Calculated properties

When an O atom (bonded to 1 In and 3 Zn; to 3 Zn without the defect; 3.25 Å from the defect) at interstitial H (charge -1; as a hydroxyl; nearest metals Zn at 2.5 Å, Ga at 2.5 Å, In at 2.6 Å, In at 2.7 Å and Zn at 3.0 Å) in low-density a-InGaZnO4 (ρ = 5.24 g/cm³) is calculated with HSE06 on r²SCAN geometries (remark: such values missed their lab check; a learned potential made the glass; metals trap two of the electrons, and in HSE06 such forms are almost never as stable as charge +1; includes a lasting rearrangement of the glass), the ¹⁷O C_Q is 2.88 MHz.